Calculated properties

zinc blende GaN co-doped with 8.33% Ca and 4.17% Nb on the cation sites, 0 GPa, Ga<sub>42</sub>Ca<sub>4</sub>Nb<sub>2</sub>N<sub>48</sub> quasirandom supercell, single configuration; DFT-LDA (remark: not checked against measurements); energy difference from the wurtzite phase, E − E<sub>wurtzite</sub>: 63.4 meV per formula unit
cubic rocksalt (B1) GaN with beryllium and hafnium substituting 4.17% and 4.17% of the cations, respectively, 0 GPa, Ga<sub>44</sub>Be<sub>2</sub>Hf<sub>2</sub>N<sub>48</sub> quasirandom supercell, single configuration; HSE06 on r²SCAN+rVV10 geometries (remark: the same calculation in r2SCAN+rVV10 missed its lab check); energy difference from the wurtzite phase, E − E<sub>wurtzite</sub>: 861.3 meV per formula unit
layered hexagonal BeO alloyed with Mg (25% of the cation sublattice), flat layers imposed, 0 GPa, Be<sub>36</sub>Mg<sub>12</sub>O<sub>48</sub> quasirandom supercell, single configuration; r2SCAN meta-GGA (remark: not checked against measurements); energy difference from the wurtzite phase, E − E<sub>wurtzite</sub>: 228.9 meV per formula unit
cubic rocksalt (B1) GaN with lithium and tantalum substituting 16.7% and 16.7% of the cations, respectively, 0 GPa, Ga<sub>32</sub>Li<sub>8</sub>Ta<sub>8</sub>N<sub>48</sub> quasirandom supercell, single configuration; DFT-LDA (remark: the same calculation in r2SCAN+rVV10 missed its lab check); energy difference from the wurtzite phase, E − E<sub>wurtzite</sub>: 234.6 meV per formula unit
zinc blende Zn0.67Mg0.33O with Se on 4.17% of the anion sites, stress-free, one quasi-random Zn32Mg16O46Se2 cell; DFT-LDA (remark: not checked against measurements); energy difference from the wurtzite phase, E − E<sub>wurtzite</sub>: 19.7 meV per formula unit
halite-structured AlN with a cation-site Si occupancy of 8.33% and an anion-site C occupancy of 8.33%, 0 GPa, Al<sub>44</sub>Si<sub>4</sub>C<sub>4</sub>N<sub>44</sub> quasirandom supercell, single configuration; DFT-LDA (remark: the same calculation in r2SCAN+rVV10 missed its lab check); energy difference from the wurtzite phase, E − E<sub>wurtzite</sub>: 281.8 meV per formula unit
zinc blende BeO with Mg on 41.7% of the cation sites, stress-free, one quasi-random Be28Mg20O48 cell; HSE06 on r²SCAN+rVV10 geometries (remark: not checked against measurements); energy difference from the wurtzite phase, E − E<sub>wurtzite</sub>: 39.4 meV per formula unit
zinc blende AlN co-doped with 8.33% Mg and 8.33% Ge on the cation sites, 0 GPa, Al<sub>40</sub>Mg<sub>4</sub>Ge<sub>4</sub>N<sub>48</sub> quasirandom supercell, single configuration; DFT-LDA (remark: not checked against measurements); energy difference from the wurtzite phase, E − E<sub>wurtzite</sub>: 25.5 meV per formula unit
zinc blende AlN co-doped with 16.7% Ga and 16.7% Y on the cation sites, 0 GPa, Al<sub>32</sub>Ga<sub>8</sub>Y<sub>8</sub>N<sub>48</sub> quasirandom supercell, single configuration; r2SCAN meta-GGA (remark: not checked against measurements); energy difference from the wurtzite phase, E − E<sub>wurtzite</sub>: 52.1 meV per formula unit
cubic rocksalt (B1) GaN with lithium and hafnium substituting 2.08% and 4.17% of the cations, respectively, 0 GPa, Ga<sub>45</sub>Hf<sub>2</sub>LiN<sub>48</sub> quasirandom supercell, single configuration; r²SCAN+rVV10 (remark: this method missed its lab check); energy difference from the wurtzite phase, E − E<sub>wurtzite</sub>: 771.2 meV per formula unit
cubic rocksalt (B1) GaN with strontium and silicon substituting 4.17% and 4.17% of the cations, respectively, 0 GPa, Ga<sub>44</sub>Sr<sub>2</sub>Si<sub>2</sub>N<sub>48</sub> quasirandom supercell, single configuration; r2SCAN meta-GGA (remark: the same calculation in r2SCAN+rVV10 missed its lab check); energy difference from the wurtzite phase, E − E<sub>wurtzite</sub>: 900.1 meV per formula unit
B1-phase GaN with Dy occupying 4.17% of cation sites, 0 GPa, Ga<sub>46</sub>Dy<sub>2</sub>N<sub>48</sub> quasirandom supercell, single configuration; DFT (PBEsol) (remark: the same calculation in r2SCAN+rVV10 missed its lab check); energy difference from the wurtzite phase, E − E<sub>wurtzite</sub>: 788.6 meV per formula unit